1. 4H-silicon carbide, F-vacancy pair (F_{i}–V_{Si}), on the hexagonal site of Si, net spin 0 μB at charge +1 and 1 μB at charge 0: HSE06 (remark: the same atoms are lower as another defect; the spin is unsure; the carrier changes its orbital on the way; from an extrapolated curve; such barriers missed their lab check, and real ones can be far lower) classical barrier to hole trapping by the defect in charge state 0, from configuration-coordinate curves 0.00 eV
2. baddeleyite (zirconia), Ni incorporated on the Zr sublattice (Ni_{Zr}), charge +1, spin 1/2, about C1 symmetry, nucleus: Ni with 6 O at 1.84 to 2.05 Å, part of the defect, 1.93 Å from the atom with the most spin: PBEsol on HSE06 geometries (remark: a lower, rearranged state exists) net spin within the atom's Voronoi cell 0.025 electrons